{"formula": "titanium monosilicide", "sg": "Pnma, no. 62", "case": "titanium atoms randomly occupying silicon lattice sites, 6.2 per 100 lattice sites, or 12% of the Si sites, begun with parallel moments", "xc": "GGA-PBEsol", "remark": "relaxed without spin", "density of states at the Fermi level [states/(eV atom)]": 0.63}